DFT results

crystal  space group  system  functional  remark  work function [eV]
Mg2PdSn2 (001) surface  #141  9.8 Å thick layer  sX-LDA  doubtful  4.18
CaRhBi2 (100) surface  #129  6.8 Å thick layer  r2SCAN+SOC  -  3.58
Mg3Y4Ru2 (110) surface  #10  13.6 Å thick layer  AM05  -  2.55
Sc4SbTe3 (100) surface  #139  14.5 Å thick layer  DFT (LDA)  -  3.80
MgNiIn (100) surface  #62  12.8 Å thick layer  DFT-PBEsol  -  4.14
ordered Sb2S0.5Te2.5  -  substitutional phosphorus impurity at the tellurium site (P_{Te}) (site 3 of 3) in a sheet, 1/10 substitution  DFT (LDA)  -  5.15
LaNiGe2  Pnma  (110) surface, 9.0 Å film  DFT-HSE06  -  3.79
HfPtPd2  Cmcm  (001) surface, 6.9 Å film  DFT-r2SCAN  -  5.02